Calculations on hexagonal PtSb(10-10) grown on rock-salt NaH(100), coincidence cell 2 with r²SCAN+rVV10 (remark: this method failed a lab check: work of separation) yield a work of separation per unit area of 0.309 J m⁻².

With r²SCAN+rVV10, we obtain for antifluorite Na<sub>2</sub>Te(111) grown on hexagonal perovskite Ba<sub>5</sub>Ta<sub>4</sub>O<sub>15</sub>(0001) a work of separation per unit area of 0.712 J m⁻², a shortest distance across the interface of 2.22 angstrom and an interface dipole (ID) of 1.42 eV.

With r²SCAN+rVV10, we obtain for zinc-blende ZnTe(110) grown on tetragonal Bi<sub>2</sub>O<sub>2</sub>Se(103) a work of separation per unit area of 0.540 J m⁻², a shortest distance across the interface of 1.95 angstrom and an interface dipole (ID) of 0.801 eV.

Calculations on monoclinic V<sub>2</sub>O<sub>5</sub>(001) grown on hexagonal GaS(0001) with r²SCAN+rVV10 yield a work of separation per unit area of 0.214 J m⁻², a shortest distance across the interface of 3.10 angstrom and an interface dipole (ID) of 1.43 eV.

With r²SCAN+rVV10, we obtain for Ag₂BaSnSe₄(001) on top of BeSe(100) a work of separation per unit area of 0.996 J m⁻², a shortest distance across the interface of 2.24 angstrom and an interface dipole (ID) of -1.16 eV.

With r²SCAN+rVV10, we obtain for orthorhombic Co<sub>2</sub>Si(101) grown on orthorhombic AgCuS(110) (remark: this method failed a lab check: work of separation) a work of separation per unit area of 2.10 J m⁻².

With r²SCAN+rVV10, we obtain for Sr(001) on Ti-ended Ti3AlC2(0001) (312 MAX structure) an interface separation energy of 1.65 J m⁻², an adhesion work (no more than twice the surface energy of the metal) of 0.837 J m⁻², a wetting angle θ of 0 deg and a film–substrate separation of 3.01 angstrom.

Calculations on P63/mmc V2AlC(0001) on P42/mnm ZnF2(100), fit 2 with r²SCAN+rVV10 (remark: this method failed a lab check: work of separation) yield a work of separation per unit area of 2.45 J m⁻².

Calculations on Fm-3m CaSe(100) on Fm-3m NiO(100) with r²SCAN+rVV10 yield a work of separation per unit area of 0.678 J m⁻², a shortest distance across the interface of 2.74 angstrom and an interface dipole (ID) of 0.289 eV.

With r²SCAN+rVV10, we obtain for cubic BaF<sub>2</sub>(110) grown on orthorhombic Si<sub>2</sub>CN<sub>4</sub>(100) a work of separation per unit area of 0.912 J m⁻², a shortest distance across the interface of 1.64 angstrom and an interface dipole (ID) of -1.84 eV.

Calculations on cubic BaMoO<sub>3</sub>(100) grown on orthorhombic SrHfO<sub>3</sub>(010) with r²SCAN+rVV10 (remark: this method failed a lab check: work of separation) yield a work of separation per unit area of 3.04 J m⁻².

With r²SCAN+rVV10, we obtain for Pm-3m BaSnO3(110) on I-42d AgGaS2(101), fit 2 a work of separation per unit area of 1.02 J m⁻², a shortest distance across the interface of 1.86 angstrom and an interface dipole (ID) of -0.748 eV.

Calculations on Fm-3m HgF2(111) on P63/mmc MoTe2(0001) with r²SCAN+rVV10 yield a work of separation per unit area of 0.607 J m⁻², a shortest distance across the interface of 2.73 angstrom and an interface dipole (ID) of 1.23 eV.

With r²SCAN+rVV10, we obtain for Fm-3m Li2Te(110) on F-43m LuNiSb(110) a work of separation per unit area of 1.37 J m⁻², a shortest distance across the interface of 2.74 angstrom and an interface dipole (ID) of -0.841 eV.

Calculations on hexagonal BeO(11-20) grown on orthorhombic Ag<sub>2</sub>SiO<sub>3</sub>(001) with r²SCAN+rVV10 yield a work of separation per unit area of 1.07 J m⁻², a shortest distance across the interface of 1.57 angstrom and an interface dipole (ID) of 0.789 eV.

With r²SCAN+rVV10, we obtain for trigonal PtSe<sub>2</sub>(0001) grown on monoclinic HfO<sub>2</sub>(10-1) (remark: this method failed a lab check: work of separation) a work of separation per unit area of 0.497 J m⁻².

Calculations on cubic CoSi<sub>2</sub>(110) grown on cubic SrO(100), coincidence cell 2 with r²SCAN+rVV10 (remark: this method failed a lab check: work of separation) yield a work of separation per unit area of 0.750 J m⁻².

With r²SCAN+rVV10, we obtain for cubic KCl(100) grown on tetragonal PdS(001) a work of separation per unit area of 0.463 J m⁻², a shortest distance across the interface of 2.50 angstrom and an interface dipole (ID) of -1.42 eV.

Calculations on a film of Cr(110) on Al-terminated Ta<sub>2</sub>AlC(0001) (211 MAX structure) with r²SCAN+rVV10 yield an interface separation energy of 3.66 J m⁻², an adhesion work (no more than twice the surface energy of the metal) of 3.66 J m⁻² and a film–substrate separation of 2.19 angstrom.

With r²SCAN+rVV10, we obtain for bcc W(110) grown on β′-TaRu(101) a work of separation per unit area of 6.18 J m⁻², a shortest distance across the interface of 2.72 angstrom and a work function of W minus that of TaRu of 0.279 eV.

Calculations on Fm-3m Rh(100) on Pnma SrRuO3(010) with r²SCAN+rVV10 yield a work of separation per unit area of 3.30 J m⁻², a shortest distance across the interface of 1.94 angstrom and a work function of Rh minus that of SrRuO<sub>3</sub> of 0.397 eV.

Calculations on hexagonal TaS<sub>2</sub>(0001) grown on hexagonal Ti(0001) with r²SCAN+rVV10 yield a work of separation per unit area of 3.34 J m⁻², a shortest distance across the interface of 2.36 angstrom and a work function of TaS<sub>2</sub> minus that of Ti of 1.44 eV.

With r²SCAN+rVV10, we obtain for cubic SrO(100) grown on tetragonal Ba<sub>3</sub>SiO<sub>5</sub>(001) a work of separation per unit area of 0.586 J m⁻², a shortest distance across the interface of 2.42 angstrom and an interface dipole (ID) of 0.567 eV.

Calculations on bcc Cs(111) grown on hexagonal MoS<sub>2</sub>(0001) with r²SCAN+rVV10 (remark: this method failed a lab check: work of separation) yield a work of separation per unit area of 0.562 J m⁻².

Calculations on P63/mmc TaS2(0001) on P213 PdGa(111), fit 2 with r²SCAN+rVV10 yield a work of separation per unit area of 1.38 J m⁻² and a shortest distance across the interface of 2.26 angstrom.

With r²SCAN+rVV10, we obtain for cubic CaS(100) grown on tetragonal BaHfN<sub>2</sub>(001), coincidence cell 2 a work of separation per unit area of 0.389 J m⁻², a shortest distance across the interface of 3.13 angstrom and an interface dipole (ID) of 0.396 eV.

Calculations on hcp Er(10-11) grown on rhombohedral CdCl<sub>2</sub>(0001) with r²SCAN+rVV10 (remark: this method failed a lab check: work of separation) yield a work of separation per unit area of 1.66 J m⁻².

Calculations on P-3m1 HfTe2(0001) on R3c Ag3AsSe3(11-20) with r²SCAN+rVV10 (remark: this method failed a lab check: work of separation) yield a work of separation per unit area of 0.307 J m⁻².

Calculations on P63/mmc Mg(10-10) on Cmcm Fe3Al2Si4(001) with r²SCAN+rVV10 yield a work of separation per unit area of 2.20 J m⁻², a shortest distance across the interface of 2.52 angstrom and a work function of Mg minus that of Fe<sub>3</sub>Al<sub>2</sub>Si<sub>4</sub> of -0.369 eV.

With r²SCAN+rVV10, we obtain for a film of Co(0001) on S-terminated Ti<sub>2</sub>SC(0001) (211 MAX structure) an interface separation energy of 2.41 J m⁻², an adhesion work (no more than twice the surface energy of the metal) of 2.41 J m⁻², a wetting angle θ of 93.2 deg and a film–substrate separation of 2.00 angstrom.

With r²SCAN+rVV10, we obtain for cubic KCl(100) grown on MoSi2-type OsAl<sub>2</sub>(001) a work of separation per unit area of 0.358 J m⁻², a shortest distance across the interface of 2.99 angstrom and an interface dipole (ID) of -1.73 eV.

Calculations on cubic NaCl(110) grown on orthorhombic YFeO<sub>3</sub>(001) with r²SCAN+rVV10 yield a work of separation per unit area of 1.10 J m⁻², a shortest distance across the interface of 2.34 angstrom and an interface dipole (ID) of -0.362 eV.